Simulation summary

formula; space group; case; theory; result
Nb4O5; Cmmm; -; r²SCAN+rVV10; "density 6.81 g/cm³; energy above competing phases 26 meV/atom; cohesive energy 7.03 eV/atom; states at Fermi level 0.24 per eV per atom"
Ga2 N1 Ta4; Pbam; neutral N vacancy, N-rich; r²SCAN; defect formation energy 3.79 eV
PdSb7Te16F48; P1; -; r²SCAN+rVV10; "density 5.06 g/cm³; energy above competing phases 137 meV/atom; cohesive energy 3.40 eV/atom"
Sc2Te3; Fddd; (100) surface; r²SCAN+rVV10; ionization potential 5.20 eV
Rh3 Sb2 Sr1; C2/m; -; r²SCAN; net moment 0.00 μB per atom
SrSn3Te4; P4/mmm; -; HSE; calculated least direct gap 0.53 eV
In2V2O7; C2/m; (100) surface; r²SCAN; surface energy 0.88 J/m²
As4 Ga2 Ge1 Zn1; I-42m; -; r²SCAN+rVV10; "density 5.35 g/cm³; energy above competing phases 2 meV/atom; cohesive energy 3.33 eV/atom"